First-principles data

r2SCAN predicts that tetragonal Mg2SnTi [#123] has a number of electrons in occupied 3d states per Ti atom of 3.2, an occupied Ti 3d band center relative to the Fermi level of -1.40 eV, a number of electrons in occupied 5s states per Sn atom of 1.6, an occupied Sn 5s band center relative to the Fermi level of -8.00 eV, a number of electrons in occupied 5p states per Sn atom of 3.9 and an occupied Sn 5p band center relative to the Fermi level of -3.02 eV.

r2SCAN gives orthorhombic CsF6TlZn [#74] a number of electrons in occupied 5p states per Cs atom of 6.0, a normalized first moment of the occupied Cs 5p projected density of states about the VBM of -6.21 eV, a number of electrons in occupied 6s states per Tl atom of 0.6, a normalized first moment of the occupied Tl 6s projected density of states about the VBM of -6.19 eV, a number of electrons in occupied 6p states per Tl atom of 0.5 and a normalized first moment of the occupied Tl 6p projected density of states about the VBM of -4.01 eV.

r2SCAN+rVV10 gives monoclinic F6SnZr [#13] a number of electrons in occupied 4d states per Zr atom of 1.5, a normalized first moment of the occupied Zr 4d projected density of states about the VBM of -5.22 eV, a number of electrons in occupied 5s states per Sn atom of 1.8, a normalized first moment of the occupied Sn 5s projected density of states about the VBM of -2.69 eV, a number of electrons in occupied 5p states per Sn atom of 0.7 and a normalized first moment of the occupied Sn 5p projected density of states about the VBM of -4.26 eV.

r2SCAN gives tetragonal CsK2O4Re [#82] a number of electrons in occupied 5p states per Cs atom of 5.9, a normalized first moment of the occupied Cs 5p projected density of states about the VBM of -7.99 eV, a number of electrons in occupied 3p states per K atom of 6.0, a normalized first moment of the occupied K 3p projected density of states about the VBM of -13.64 eV, a number of electrons in occupied 5d states per Re atom of 4.3 and a normalized first moment of the occupied Re 5d projected density of states about the VBM of -4.11 eV.

r2SCAN gives tetragonal AgAlLa6 [#139] a number of electrons in occupied 3p states per Al atom of 2.0 and an occupied Al 3p band center relative to the Fermi level of -1.44 eV.

r2SCAN predicts that CTAS (CTAS) has a number of electrons in occupied 2p states per O atom of 5.2 and a normalized first moment of the occupied O 2p projected density of states about the VBM of -2.18 eV.

r2SCAN gives rhombohedral O8Pd4Sr [#166] a number of electrons in occupied 4d states per Pd atom of 8.0, a normalized first moment of the occupied Pd 4d projected density of states about the VBM of -4.30 eV, a number of electrons in occupied 2p states per O atom of 4.9 and a normalized first moment of the occupied O 2p projected density of states about the VBM of -4.34 eV.

r2SCAN+rVV10 gives cubic Br3SbYb3 [#221] a number of electrons in occupied 5d states per Yb atom of 1.3, an occupied Yb 5d band center relative to the Fermi level of -4.64 eV, a number of electrons in occupied 4f states per Yb atom of 13.9, an occupied Yb 4f band center relative to the Fermi level of -0.27 eV, a number of electrons in occupied 5s states per Sb atom of 1.3 and an occupied Sb 5s band center relative to the Fermi level of -9.90 eV.